First-principles data

Formula; Symmetry; Functional; Magnetic moment [μB/atom]
Al1 In8 Sc7 Se16; C2/m; HSEsol; 0.00
Pt8 Ti1; I4/mmm; r²SCAN+rVV10; 0.00